DFT results

At the r²SCAN + spin-orbit coupling level, YRuB2 [Pnma] (r2SCAN structure, axes b < a < c) shows a Fermi velocity averaged over the Fermi surface of 1.90 ×10⁵ m/s.
According to HSE06 on r²SCAN geometries, an O atom (bonded to 1 In, 1 Ga and 2 Zn at 2.01 to 2.29 Å) in a-InGaZnO (In:Ga:Zn = 3:1:2) (defect-free, quenched sample 1) (remark: such values missed their lab check; a learned potential made the glass) has a ¹⁷O quadrupolar coupling constant C_Q of 2.13 MHz.
At the ωB97X-D3(BJ) level, gaseous HfCp2(OMe)2⁺ (doublet, cation of: bis(cyclopentadienyl)dimethoxohafnium) shows a θ_O-Hf-O of 102 deg.
According to rev-vdW-DF2, Ag in place of one Ti atom 1.0 Å below the Si-terminated C54-TiSi2(111) surface (axes a < b < c) (remark: this method missed its lab check on pure metals; the clean surface is partly reconstructed) has a reaction energy ΔE for host + Ag(s) → Ag-substituted host + Ti(s) of 2.25 eV and a solute segregation energy (zero at the corresponding site 4.7 Å deep, negative where this site is more stable) of -1.17 eV.
According to r²SCAN+rVV10//rev-vdW-DF2, SiHF adsorbed on Ru/Si-terminated CsCl-type RuSi(110) (remark: the same calculation in rev-vdW-DF2 missed its lab check) has a formation energy E_f with respect to gaseous HF, SiH4 and H2 of -2.12 eV.
At the r2SCAN level, the (22-43) TB in WC-type MoP shows a largest interstitial site radius, taken to the nearest atomic centre rather than the atom's surface of 2.27 Å.
According to optB88-vdW//rev-vdW-DF2, CHOH* dissociation into CH* and OH* on Ir(111) (remark: not checked against measurements) has a surface reaction energy ΔE, each adsorbate in its own cell of -0.25 eV.
According to B2GP-PLYP-D3(BJ)//ωB97X-D3(BJ), gas-phase RuI(CO)2⁺ production via e⁻ + RuI(CO)3 → RuI(CO)2⁺ + CO + 2e⁻ (remark: not checked against measurements) has a minimum energy thermochemically required for the reaction at 0 K of 9.72 eV.
According to r²SCAN + spin-orbit coupling, Ge2 Ru2 Y1 [No. 139] (r2SCAN structure) has a Fermi velocity averaged over the Fermi surface of 5.71 ×10⁵ m/s.
At the r²SCAN on r²SCAN+rVV10 geometries level, an isolated slab with 8 metal-atom layers built from bulk P21/c ZrO2 in the (011) orientation (with 1 H2O taken up on each face per 38 Å² cell) (remark: not checked against measurements) shows an energy with respect to the bulk monoclinic (P21/c) phase and isolated H2O at 0 K of 205.1 meV per cation.
At the r²SCAN-D4//ωB97X-D3(BJ) level, the gas-phase dissociation NClBr → NBr + Cl (remark: not checked against measurements) shows a bond cleavage energy at 0 K of 2.12 eV.
According to ωB97M-V//ωB97X-D3(BJ), the gas-phase dissociation Si(iBu)F2⁻ → Si(iBu)F⁻ + F (remark: not checked against measurements) has a reaction energy for dissociation at 0 K of 6.46 eV.